Q: What does r²SCAN+U give for Sb2O5 (space group C2/c)?
A: The magnetization M is 0.00 μB per atom.

Task: estimate the r²SCAN+rVV10 result for SiAs2Se7 (space group P2/c).
Answer: magnetization M 0.00 μB per atom

Task: estimate the r²SCAN+U+rVV10 result for CrMoF7 (space group P21).
Answer: magnetization M 0.00 μB per atom

Q: What does DFT (r2SCAN) give for pyrite-type ZnSe2?
A: The magnetization M is 0.00 μB per atom.

Q: What does DFT (r2SCAN) give for Zr3Nb2Sn2Si (space group Ima2)?
A: The magnetization M is 0.00 μB per atom.

Q: What does DFT (r2SCAN) give for MgBH3 (space group Pnma)?
A: The magnetization M is 0.00 μB per atom.

Q: What does DFT (r2SCAN) give for MnGaB (space group Pnma)?
A: The magnetization M is 0.00 μB per atom.

Task: estimate the DFT (r2SCAN) result for Cu3ScO3 (space group P2221).
Answer: magnetization M 0.00 μB per atom